Computed values

crystal & symmetry & case & functional & result \\
\hline
diamond cubic elemental silicon & - & C–B defect pair (C_i–B_Si), ground-state structure at each charge state q & DFT (r2SCAN) & relaxation volume (charge -1, Fermi level at the valence band top) -4.1 Å³; relaxation volume (charge -1, Fermi level at the conduction band bottom) -1.3 Å³; slope of the formation energy with tensile biaxial strain in the (001) plane (charge -1, Fermi level at the valence band top, minimum over orientations) -60 meV/%; slope of the formation energy with tensile biaxial strain in the (001) plane (charge -1, Fermi level at the valence band top, maximum over orientations) 215 meV/%; slope of the formation energy with tensile strain under uniaxial stress along [110] (charge -1, Fermi level at the valence band top, minimum over orientations) -28 meV/%; slope of the formation energy with tensile strain under uniaxial stress along [110] (charge -1, Fermi level at the valence band top, maximum over orientations) 125 meV/% \\
Mo3Al & Pm-3n & Ti on Al's site & DFT (r2SCAN) & relaxation volume (216-site supercell) 3.0 Å³; distance from the defect atom to the nearest Mo atom 2.78 Å; Bader charge of the Ti defect atom 1.21 e \\